ZrTi₂N₃ (001) (No. 71), 18.4 Å thick layer
functional: r2SCAN
mean NN distance: 2.118 Å
film thickness (nucleus to nucleus): 16.94 Å
minimum interatomic distance: 2.019 Å

SnSiGe₂ (112̄0) (No. 160), 6.2 Å slab, dangling bonds saturated with H
functional: MACE-MPA-0 (machine-learned potential)
E_surf with the bulk solid and H₂ molecules as reference states: 0.225 J m-2

Sn₂GeSiO₈ (No. 35), neutral O-site vacancy (VO) (site 2 of 4), 24-atom simulation cell
functional: HSE06@PBE
calculated largest gap near E_F: 3.337 eV
calculated gap between the highest occupied and lowest unoccupied levels: 3.337 eV

In2SeS (P3m1), sheet, 2 layers
functional: PBE+D3(BJ)
calculated band gap: 1.2 eV

WMoTe₃Se, sheet
functional: PW91
remark: doubtful
electron affinity (EA): 3.7 eV

WMoN2 (P3m1), neutral Mo vacancy, 36-atom cell
functional: r2SCAN+SOC
density of states N(E) averaged over approximately E_F ± 0.4 eV: 0.506 states/eV per atom

Mg₃ZnCd₂Te₆ (010) (No. 8), 20.4 Å thick layer
functional: HSE06@PBE
calculated minimum vertical band gap: 2.349 eV

HfCoNiSi₂ (100) (No. 119), 5.5 Å thick layer
functional: AM05
remark: doubtful: the cell's symmetry or starting geometry may have kept it from a lower structure
density of states N(E) averaged over approximately E_F ± 0.2 eV: 0.981 states/eV per atom